Simulation summary

cubic antiperovskite Sr3PbO, biaxial ε∥ = +2%, (110) plane; r2SCAN meta-GGA (remark: without LO-TO splitting); ω_max(Γ): 239 cm^-1
silver difluoride in #14, biaxial ε∥ = -0.5%, (001) plane; DFT (PBEsol) (remark: without LO-TO splitting); ω_max(Γ): 466 cm^-1
LiCuGa2Se4 in #121; DFT (PBEsol) (remark: without LO-TO splitting); ω_max(Γ): 386 cm^-1
ordered HgS0.8Se0.2 in #44; DFT (PBEsol) (remark: without LO-TO splitting); ω_max(Γ): 271 cm^-1
BaPdGe3 in #107; DFT (PBEsol) (remark: without LO-TO splitting); ω_max(Γ): 205 cm^-1
TlZnInCl6 in #149; r2SCAN meta-GGA (remark: without LO-TO splitting); ω_max(Γ): 277 cm^-1
Sc6Cu4AlIn in #139; r2SCAN meta-GGA (remark: without LO-TO splitting); ω_max(Γ): 276 cm^-1
BaLaGa2O6 in #225; DFT (PBEsol) (remark: without LO-TO splitting); ω_max(Γ): 714 cm^-1
Ti2Pt3 in I4/mmm; r2SCAN meta-GGA (remark: without LO-TO splitting); ω_max(Γ): 285 cm^-1
Zn6S5Te in Cm; HSE06 hybrid DFT (remark: without LO-TO splitting); ω_max(Γ): 334 cm^-1
SrHgO2 in P63/mmc; DFT (PBEsol) (remark: without LO-TO splitting); ω_max(Γ): 717 cm^-1
Ba4O3 in #215, biaxial ε∥ = +1.2%, (111) plane; HSE06 hybrid DFT (remark: without LO-TO splitting); ω_max(Γ): 322 cm^-1